elemental selenium (C2/m), under 4 GPa pressure by vdW-DF2 (remark: doubtful) => mean carrier speed at the Fermi energy 3.735 10⁵ m/s
Ag₂Al₂SSe₃ (C2), +2.4% uniaxial strain parallel to [100] by r²SCAN (remark: without LO-TO splitting) => highest optical phonon frequency at Γ 410 cm-1
LuHfNbO₆ (lutetium hafnium niobium oxide) (P3̄1c) by r²SCAN (remark: without LO-TO splitting) => highest optical phonon frequency at Γ 728 cm-1
Sr₂SnPbSi (strontium tin lead silicide) (Pm), biaxial ε_∥ = +1.2%, (010) plane by HSE => computed bandgap energy 0.00 eV